Calculated properties

Crystal	Space group	Theory	Remark	Result
La2CrGa6	Fm-3m	r²SCAN	-	shear modulus G 42.6 GPa; Young's modulus (Y) 106 GPa; negative ratio of transverse to axial strain 0.25; ρ 6.67 g cm⁻³; bulk modulus B 71.1 GPa; A_U 0.69
CaFe2Ga2C	P4/mmm	r²SCAN	-	unscreened plasma energy of the conduction electrons 2.56 eV; lowest bulk plasmon energy 15.31 eV; α_s (opaque sample) 47 %; visible light transmission (VLT) through a 10 nm film 30 %; avg. Im ε_inter for λ from 800 to 2500 nm 33
Hf2ZrRu3	P-3m1	r²SCAN	-	shear modulus G 102 GPa; Young's modulus (Y) 263 GPa; negative ratio of transverse to axial strain 0.29; ρ 12.2 g cm⁻³; bulk modulus B 204 GPa; A_U 0.39
LiAcNI	R3m	r2SCAN + spin-orbit coupling	-	VB spin splitting 250 meV; VB spin-splitting coefficient α 1.1 eV Å; conduction-band spin splitting 0.00 meV; spin-splitting coefficient α_CB 0.08 eV Å
Ba4GeI4	C2/m	r2SCAN+rVV10	-	nearest-neighbour bond length d(Ba–Ge) 3.20 Å; nearest-neighbour bond length d(Ba–I) 3.50 Å
La2Si2O7 (lanthanum disilicate)	P21/c	r²SCAN	-	stiffness matrix element C46 -29.1 GPa
Ca3U2PuN6	C2/m	HSE06	-	calculated band gap in one spin channel 2.66 eV
K3BaI4	P63/mmc	r2SCAN+rVV10	-	valence-band effective DOS at 300 K 3.1e+19 cm⁻³; ΔE to next VB (same spin) 0.00 eV
Ba2LaAlSe5	Cmc21	r2SCAN+rVV10	-	selenium 4p occupation number per atom 5.0; mean energy of the filled selenium 4p states measured from the valence band edge -1.44 eV
La2NiP2	P63/mmc	r²SCAN	metallic, and in good metals electrons carry most of the heat	bulk-to-shear modulus ratio 2.01; longitudinal elastic wave velocity (v_l) 5.21 km s⁻¹; transverse acoustic velocity 2.85 km s⁻¹; mean sound velocity v_m 3.18 km s⁻¹; Debye temperature θ_D 335 K; minimum lattice thermal conductivity κ_min 0.76 W/(m K)
SrCaCl2F2	P4/nmm	r²SCAN	-	m_h* (ab plane) 2.6 m_0
K2Hg2PtCl8	C2/m	r2SCAN shifted to the HSE06 gap + spin-orbit coupling	-	refractive index along the b axis at 589 nm 1.87; n(589 nm) at 17° from c 1.88; refractive index at 589 nm in a direction 35° from the a axis 2.07